We ran DFT (r2SCAN) on Ti7CN6 (space group No. 166) and found that its mean atomic volume is 10 Å³/atom.

When FeCoPdAu (space group No. 47) (+4.5% shear strain between [001] and [100]) is calculated with DFT-PBEsol, the magnetization M is 1.3 Bohr magnetons per atom.

We ran CHGNet 0.3.0 (machine-learned potential) on Hf3SiO8 (space group No. 65) and found that its mean atomic volume is 11 Å³/atom.

When PbCd3Se2Te2 (space group No. 6) is calculated with SevenNet-l3i5 (machine-learned potential), the mean atomic volume is 36 Å³/atom.

We ran DFT-PBEsol on In2HfWO7 (space group No. 8) and found that its mean distance between the tungsten site and the 4 closest atoms is 1.864 Å.

We ran hybrid DFT (HSE06) on orthorhombic perovskite RbNbO3 and found that its calculated min. direct gap is 4.598 eV.

We ran DFT-PBE on ordered Ga0.5Al0.5P (space group No. 156) (P3m1 order with 12% unlike pairs) and found that its relative energy vs. the P3m1 ordering with 38% heteroatomic pairs is -1.062 meV per atom.

When RuAg (space group No. 65) (at 3 GPa) is calculated with DFT-PBE, the electronic DOS in a window of about ±0.2 eV centered on the Fermi energy is 1.263 states/eV per atom, the Fermi velocity averaged over the Fermi surface is 3.814 10⁵ m/s, the spin polarization around the Fermi energy is 3.99 % and the largest atomic spin magnetic moment is 0.489 Bohr magnetons.

When PdIrGe (space group No. 194) (at 16 GPa) is calculated with PBEsol+SOC, the electronic DOS in a window of about ±0.2 eV centered on the Fermi energy is 0.504 states/eV per atom.

We ran DFT-PBE on ordered PbZr0.5Ti0.5O3 (space group No. 225) (at 5 GPa) and found that its mean atomic volume is 13 Å³/atom.

When Ag2CuIn (space group No. 123) is calculated with MACE-MPA-0 (machine-learned potential) (remark: without LO-TO splitting), the highest-frequency Γ mode without LO–TO splitting is 152 1/cm.

When ordered Sc0.75In0.25N (space group No. 65) (-2% uniaxial strain along [001]) is calculated with GW (G₀W₀@PBE), the calculated E_g is 1.7 eV.

When ordered ReS1.25Se0.75 (space group No. 6) (-3% biaxial strain in the (001) plane) is calculated with PBE+D3(BJ), the electronic DOS in a window of about ±0.4 eV centered on the Fermi energy is 0.274 states/eV per atom, the ΔE vs. the undeformed cell is 25.73 meV per atom and the mean biaxial stress (tension positive) is -7.770 GPa.

When Nb2MoGe2Si4 (space group No. 8) is calculated with DFT-PBE, the mean distance between the niobium site and the 10 closest atoms is 2.727 Å.

We ran hybrid DFT (HSE06) on a 2D sheet of ordered CdSe0.5Te0.5 (remark: doubtful: the step to a band edge, which was taken from another method's bands, may not hold here) and found that its calculated min. direct gap is 0.628 eV.

We ran DFT-PBE on InGaAsBi (space group No. 25) (remark: doubtful) and found that its electronic DOS in a window of about ±0.2 eV centered on the Fermi energy is 0.102 states/eV per atom.

We ran GFN1-xTB (tight binding) on Ti3V2CN4 (space group No. 160) and found that its mean atomic volume is 9 Å³/atom.

We ran DFT-PBEsol on MnFePt2Ni4 (space group No. 12) (+1.5% uniaxial strain along [001]) and found that its magnetization M is 1.2 Bohr magnetons per atom.

When Ga3AlP4 (space group R3m) is calculated with DFT-PBE, the hole conductivity effective mass (directional harmonic mean) is 0.255 m₀.

We ran DFT-PBE on ordered Ba0.5Sr0.5HfO3 (space group No. 123) and found that its ΔE_f is -3.3 eV per atom.

When Mg2CdZn3O6 (space group No. 156) is calculated with PBE+U (remark: doubtful), the hole conductivity effective mass (directional harmonic mean) is 1.333 m₀.

When Ga6P3As2Sb (space group P1) is calculated with PBEsol+D3, the hole conductivity effective mass (directional harmonic mean) is 0.147 m₀.

When GeHf2O6 (space group No. 21) (+2% biaxial strain in the (100) plane, other dimensions held) is calculated with DFT (r2SCAN), the average electron effective mass is 0.66 m₀.

When HgSO4 (space group No. 216) (at 4 GPa) is calculated with DFT-PBE, the hole conductivity effective mass (directional harmonic mean) is 5.234 m₀.